Calculated properties

HSE12+SOC run on VNb3C2N2 in No. 156 finished: density of states within about 0.2 eV of the Fermi level = 0.393 states/eV per atom
PBEsol run on Y2Si3Al3 in No. 47 finished: density of states within about 0.2 eV of the Fermi level = 0.412 states/eV per atom